| Compound | Symmetry | Case | lab value | Theory | Formation energy [eV/atom] |
|---|---|---|---|---|---|
| Ba8Nb7O24 | P3m1 | - | - | r²SCAN | -3.14 |
| Cs2AgVS4 | Fddd | - | - | r²SCAN | -1.17 |
| Mg2Ag30F | P4/mmm | no spin | - | r²SCAN | -0.12 |
| ZnMoO4 | P-1 | - | formation enthalpy -1139.7 kJ/mol, or -1.9687 eV/atom | r²SCAN | -1.98 |
| CsZr2(PO4)3 | R-3c | - | - | r²SCAN | -2.97 |
| Y4N3 | R-3m | no spin | - | r²SCAN+D4 | -1.70 |
| CrVO4-type indium phosphate | - | - | - | HSEsol | -2.21 |
| Ca2Hf7O16 | R-3 | - | - | r²SCAN | -3.77 |
| In4SeS5 | Pmmn | - | - | r²SCAN+rVV10 | -0.69 |
| Zr3C2 | R-3m | - | - | r²SCAN | -0.85 |
| CuGeAsTe | Pmn21 | - | - | r²SCAN+rVV10 | -0.07 |
| GaAlTe3 | Cc | - | - | HSE06 | -0.49 |
| potassium metatitanate (K2TiO3) | Cmcm | - | formation enthalpy -1610 kJ/mol | HSE06 | -2.50 |
| A15 V3As | Pm-3n | - | - | r²SCAN | -0.53 |
| BaSrYWO6 | P-1 | - | - | r²SCAN+rVV10 | -3.16 |
| bixbyite-type Zr2ON2 | Ibca | - | - | r²SCAN | -2.39 |
| Ba4OF6 | P42/nmc | - | - | r²SCAN+rVV10 | -3.93 |
| Sr2ReN3 | Cmce | no spin | - | r²SCAN | -0.81 |
| α-lanthanum metaborate | - | - | - | r²SCAN | -2.98 |
| TmCoC2 | Amm2 | - | - | r²SCAN | -0.43 |
| Ca5Ni9P7 | P-6 | - | - | r²SCAN+rVV10 | -0.85 |
| CuCo4GaO8 | F-43m | - | - | r²SCAN | -1.42 |
| ScZr3 | Pm-3m | - | - | r²SCAN | 0.06 |
| GaRuO4 | I41md | - | - | r²SCAN | -1.47 |
| Mg2Au | Pnma | - | - | r²SCAN | -0.52 |
| D019 Fe3Ga | P63/mmc | - | - | r²SCAN | -0.09 |
| Ba15AgSn8Te24 | P1 | - | - | HSEsol | -1.30 |
| CuBe8Ge4Si3P16 | I-4 | - | - | r²SCAN | -0.31 |
| La3CuN3 | P4/mmm | - | - | r²SCAN | -1.29 |
| ZrTiZnN | Cmcm | - | - | r²SCAN | -1.21 |
| ZrOTe | P4/nmm | - | - | r²SCAN+rVV10 | -2.41 |
| vanadium arsenide (VAs) | Cmcm | - | - | r²SCAN | -0.67 |